Compound & Symmetry & Theory & Bulk modulus [GPa] \\
\hline
A-site-ordered perovskite CeCu3Cr4O12 & - & r2SCAN+U & 228 \\
vanadium iron boride VFeB2 & No. 51 & r2SCAN meta-GGA & 268 \\
ScPt2Ge & Pnma & r2SCAN meta-GGA & 166 \\
europium bismuth oxide Eu4Bi2O & No. 139 & r2SCAN meta-GGA & 45 \\
LiBO2 & No. 13 & r2SCAN+rVV10 & 56 \\
Ba3SrB8O16 & Pnc2 & r2SCAN+rVV10 & 70 \\
LaB3O6 & No. 15 & r2SCAN+rVV10 & 135 \\
NaSiH3 & No. 160 & r2SCAN meta-GGA & 11 \\
GdAlSi & I41md & r2SCAN meta-GGA & 90 \\
calcium ruthenium boride CaRu2B2 & No. 70 & r2SCAN meta-GGA & 162 \\
NaBiMn2O6 & R3 & r2SCAN+rVV10 & 110 \\
YPdTl & P-62m & r2SCAN meta-GGA & 92 \\
GdHfN2 & R-3m & r2SCAN meta-GGA & 218 \\
cesium lanthanum sulfide CsLaS2 & No. 166 & r2SCAN meta-GGA & 39 \\
intermetallic GdPdHg & No. 189 & r2SCAN meta-GGA & 94 \\
PrSiB3 & No. 65 & DFT (PBE) & 140 \\
intermetallic Eu2AgAlSn2 & No. 156 & r2SCAN+rVV10 & 52 \\
strontium zinc chloride SrZnCl4 & No. 88 & r2SCAN meta-GGA & 37 \\
rubidium cobalt manganese oxide RbCoMn3O8 & No. 160 & r2SCAN+rVV10 & 62 \\
titanium molybdenum boride Ti3MoB6 & No. 38 & r2SCAN meta-GGA & 269 \\
barium mercury selenide BaHgSe2 & No. 26 & r2SCAN+rVV10 & 37 \\
vanadium molybdenum nitride V3MoN4 & No. 194 & DFT (PBE) & 338 \\
nickel oxide Ni3O5 & No. 15 & DFT (PBE) & 188 \\
intermetallic Lu2Au2In & No. 127 & r2SCAN meta-GGA & 98 \\